[HSE] C2KNdO6 (#7) (remark: 4f levels left out): theoretical bandgap energy = 6.3 eV
[HSE] Al2EuS4 (#70): theoretical bandgap energy = 2.9 eV
[r2SCANh] BiO4Sc (#109): theoretical bandgap energy = 1.3 eV
[HSE06 with spin-orbit coupling] Ca(N3)2 (Fddd): theoretical bandgap energy = 4.8 eV